## defect complex of an oxygen vacancy and an added nitrogen atom near the a-SiO$_{2}$/a-InGaZnO$_{4}$ heterointerface, 6.4 Å into the a-InGaZnO$_{4}$ from interface 1
HISS results
remark: one site in one model; a metastable level in HSE06; includes a wider rearrangement of the stack; the same calculation in HSE06 missed its lab check
transition level above valence band of amorphous InGaZnO4 (+1/0): 2.37 eV